DFT results

According to a learned potential, Reuss's bound at 300 K, on a structure that the potential relaxed and DFT didn't, T′-phase CuLa2O4 has a Reuss bulk modulus at 300 K from a machine-learning interatomic potential of 135.5 GPa. In experiments on CuLa2O4 (orthorhombic, Cmce), the bulk modulus is 150 GPa (powder, energy-dispersive synchrotron X-ray diffraction).